1. UNbO4(OH)2 (P21): r2SCAN+rVV10 ΔHf -2.55 eV per atom
2. HeHg3 (P63/mmc): HSE06+D3 ΔHf 0.15 eV per atom
3. WO3 (P21/c): r2SCAN+rVV10 ΔHf -2.33 eV per atom; vs experiment: WO3 (α): formation enthalpy = -842.9 kJ/mol, or -2.184 eV/atom (298 K)
4. O (P3121): r2SCAN+D4 ΔHf 0.51 eV per atom
5. Fe2GeSe4 (Pmn21): DFT (r2SCAN) ΔHf -0.32 eV per atom
6. La4Hf3O12 (R-3): DFT (PBE) ΔHf -3.46 eV per atom
7. GaSe2S4Cl3 (P-1): r2SCAN+D4 ΔHf -0.51 eV per atom
8. YbPdAl2 (Cmcm): DFT (r2SCAN) ΔHf -0.76 eV per atom